Computed values

At the DFT-PBE level, NaAlTe₂ (space group I4/mcm) shows a me* of 0.30 m_0.
At the DFT-PBEsol level, LiAgF₄ (space group P2₁/c) (+4.5% uniaxial strain along [100]) shows a unit-cell parameter a of 5.616 Å, a b-axis length of 7.232 Å, a c of 8.910 Å, a density of 3.886 g/cc, an average nearest-neighbor distance of 1.913 Å and a minimum first-shell coordination distance d_min of Ag of 1.913 Å.
According to DFT-PBE, PbZnS₂ (space group R3m) has an E_form of -0.53 eV/atom.
According to DFT-PBE, La₂Fe₄Si₃Sb (space group P4mm) has a maximum atom-resolved spin moment of 0.000 μB.
At the DFT (r2SCAN) level, B2 PtAl (+1.5% biaxial strain in the (001) plane) shows an average DOS within approximately ±0.2 eV of the Fermi level of 0.328 states/eV per atom, an energy relative to the unstrained structure of 1.885 meV atom⁻¹ and a mean biaxial stress (tension positive) of 0.268 GPa.
At the DFT-PBEsol level, PbMgSSe (space group R3m) shows an E_form of -0.91 eV/atom.
According to vdW-DF, CrMnP₂S₆ (space group C2) (+0.5% biaxial strain in the (001) plane) has an average DOS within approximately ±0.2 eV of the Fermi level of 0.443 states/eV per atom, a spin polarization near the Fermi level of 50.33 %, a maximum atom-resolved spin moment of 4.279 μB, an energy relative to the unstrained structure of 0.413 meV atom⁻¹ and a mean biaxial stress (tension positive) of 0.614 GPa.
According to DFT-PBE, Sr₂IrO₂S₂ (space group Imm2) has an E_form of -1.44 eV/atom.